Calculated properties

Ca-Au-Ga compound CaAu10Ga2 (Fmmm) by r²SCAN => states at Fermi level with spin-orbit coupling 0.28 per eV per atom
TlAgPu2Br8 (P2/m) by r2SCAN+rVV10 => energy of formation -1.46 eV/atom
Ag5VS4Cl2 (Amm2) by r²SCAN => elastic constant (C44) 13.9 GPa, elastic constant (C55) 6.9 GPa, elastic constant (C66) 3.0 GPa
Ag-Zn-Al compound AgZn4Al (C2/c) by r²SCAN => mean Bader basin volume (Ag) 19.8 Å³, mean Bader basin volume (Zn) 15.2 Å³, mean Bader basin volume (Al) 11.9 Å³
lanthanum osmium oxide La3OsO8 (P-1) by r²SCAN => mean Bader basin volume (La) 18.0 Å³, mean Bader basin volume (Os) 9.4 Å³, mean Bader basin volume (O) 13.0 Å³
lacunar spinel AlMo4S8 (F-43m) by GW (G₀W₀@r2SCAN) => computed band gap 0.75 eV
Er-Zn compound ErZn2 (Imma) by r²SCAN => absorption of a small sphere in water (400 to 700 nm) 25 μm²/μm³, absorption of a small sphere in water (700 to 1350 nm) 5.3 μm²/μm³
ordered Rh2As0.5P0.5 (P4/mmm) by r²SCAN => bulk modulus 226 GPa
Sr-Pd-Zn compound Sr3Pd7Zn2 (R-3m) by r²SCAN => elastic constant (C11) 148 GPa, elastic constant (C12) 68.8 GPa, elastic constant (C13) 63.5 GPa, elastic constant (C33) 166 GPa, elastic constant (C44) 33.9 GPa, elastic constant (C14) 8.2 GPa
Sr3Ag6Sb5 (Pmmn), 121Sb Mössbauer spectrum by r2SCAN+rVV10 => mean isomer shift against InSb 0.32 mm/s
potassium manganese uranium selenide K2MnU2Se6 (C2/m) by r2SCAN+rVV10 => net moment 0.82 μB/atom
Li7FeO5F (P1) by r2SCAN+U => volume 9.8 Å³/atom
BaSr (Cmmm) by r²SCAN => permittivity at 633 nm (ε1) -5.2, permittivity at 633 nm (ε2) 7.1
1T-manganese diselenide by r2SCAN+rVV10 => elastic constant (C11) 109 GPa, elastic constant (C12) 27.8 GPa, elastic constant (C13) 24.2 GPa, elastic constant (C33) 35.7 GPa, elastic constant (C44) 12.6 GPa, elastic constant (C14) -6.2 GPa
LaPtSb (P3m1) by r2SCAN+rVV10 => volume 25.3 Å³/atom
Nb4Mo3Ir (Pmmm) by r²SCAN => unscreened plasma energy of free electrons 5.32 eV, least unscreened plasma energy over polarisations 5.03 eV, lowest plasmon 11.50 eV, plasmonic quality −ε1/ε2 at 633 nm 0.31, sunlight absorbed by an opaque piece 34 %, daylight through a 10 nm film 15 %